With r²SCAN+rVV10, we obtain for CoCp(CO)2 adsorbed on amorphous HfO2 with 6.7 OH per nm² (non-dissociative adsorption, θ = 0.84 nm⁻²) (remark: one small patch, and a learned potential made the glass) a shortest O-Hf bond length between adsorbate and surface of 3.06 Å, a shortest H···O hydrogen-bond distance (surface O-H donor) of 1.99 Å, a largest adsorption-induced change in Co-C bond length of 0.036 Å and a largest-magnitude change in C-C bond length on adsorption (signed) of 0.026 Å.